Computed values

DFT-r2SCAN run on LaIrAuGe2 (space group P4/nmm), 197Au Mössbauer spectrum finished: Mössbauer quadrupole splitting of gold = -0.59 mm/s, zz component of the Au electric-field-gradient tensor in its principal axis system = -5.54 ×10²¹ V/m², asymmetry parameter η of the Au EFG tensor = 0.00
DFT-r2SCAN run on AuCuSe3 (space group Pnma, no. 62), 197Au Mössbauer spectrum finished: Mössbauer quadrupole splitting of gold = 1.80 mm/s, zz component of the Au electric-field-gradient tensor in its principal axis system = 15.4 ×10²¹ V/m², asymmetry parameter η of the Au EFG tensor = 0.78
DFT-r2SCAN run on BaNiIrZn (space group R3m), 193Ir Mössbauer spectrum finished: Mössbauer quadrupole splitting of iridium = 1.94 mm/s, zz component of the Ir electric-field-gradient tensor in its principal axis system = 12.6 ×10²¹ V/m², asymmetry parameter η of the Ir EFG tensor = 0.00
DFT-r2SCAN run on SrIrIn5 (space group P4/mmm), 193Ir Mössbauer spectrum finished: Mössbauer quadrupole splitting of iridium = 0.06 mm/s
DFT-r2SCAN run on Ir2RhNpB2 (space group Cmmm, no. 65), 193Ir Mössbauer spectrum finished: Mössbauer quadrupole splitting of iridium = 1.96 mm/s, zz component of the Ir electric-field-gradient tensor in its principal axis system = 11.4 ×10²¹ V/m², asymmetry parameter η of the Ir EFG tensor = 0.86
DFT-r2SCAN run on Ir2Ni3B2 (space group C2/m, no. 12), 193Ir Mössbauer spectrum finished: Mössbauer quadrupole splitting of iridium = 1.31 mm/s, zz component of the Ir electric-field-gradient tensor in its principal axis system = 8.02 ×10²¹ V/m², asymmetry parameter η of the Ir EFG tensor = 0.60
r2SCAN+rVV10 run on Bi4Au4Ba (space group P42/nmc, no. 137), 197Au Mössbauer spectrum finished: Mössbauer quadrupole splitting of gold = -1.25 mm/s, zz component of the Au electric-field-gradient tensor in its principal axis system = -11.7 ×10²¹ V/m², asymmetry parameter η of the Au EFG tensor = 0.27
DFT-r2SCAN run on AuPd5Sc2 (space group Pbam, no. 55), 197Au Mössbauer spectrum finished: Mössbauer quadrupole splitting of gold = -1.66 mm/s, zz component of the Au electric-field-gradient tensor in its principal axis system = -15.7 ×10²¹ V/m², asymmetry parameter η of the Au EFG tensor = 0.02
DFT-r2SCAN run on IrMn3 (space group P63/mmc, no. 194), 193Ir Mössbauer spectrum finished: Mössbauer quadrupole splitting of iridium = 1.23 mm/s, zz component of the Ir electric-field-gradient tensor in its principal axis system = 7.25 ×10²¹ V/m², asymmetry parameter η of the Ir EFG tensor = 0.80
r2SCAN+rVV10 run on AuLaSrTe3 (space group Cmcm, no. 63), 197Au Mössbauer spectrum finished: Mössbauer quadrupole splitting of gold = -0.81 mm/s, zz component of the Au electric-field-gradient tensor in its principal axis system = -6.81 ×10²¹ V/m², asymmetry parameter η of the Au EFG tensor = 0.88
DFT-r2SCAN run on Al3AuY4 (space group P4/mmm, no. 123), 197Au Mössbauer spectrum finished: Mössbauer quadrupole splitting of gold = -0.38 mm/s, zz component of the Au electric-field-gradient tensor in its principal axis system = -3.56 ×10²¹ V/m², asymmetry parameter η of the Au EFG tensor = 0.00
DFT-r2SCAN run on AlCdAu2Li4 (space group P-4m2, no. 115), 197Au Mössbauer spectrum finished: Mössbauer quadrupole splitting of gold = 0.78 mm/s, zz component of the Au electric-field-gradient tensor in its principal axis system = 6.81 ×10²¹ V/m², asymmetry parameter η of the Au EFG tensor = 0.70